Computed values

crystal; system; method; remark; nuclear quadrupole coupling constant C_Q of ¹⁷O [MHz]; asymmetry η_Q of the quadrupole coupling tensor
amorphous InGaZnO4 (cooled at 3 K/ps); "O atom (neighbours Ga at 1.82 Å (which has 4 O), Zn at 1.91 Å (4 O), Ga at 1.92 Å (4 O); 2.49 Å from the defect) at interstitial H (charge -1; as H on metal; nearest metals Zn at 1.7 Å, Ga at 1.8 Å, Ga at 3.0 Å, Zn at 3.3 Å and Ga at 3.3 Å)"; r2SCAN meta-GGA; "such values missed their lab check; a learned potential made the glass; usually not the lowest form at this charge; includes a lasting rearrangement of the glass"; 5.78; 0.59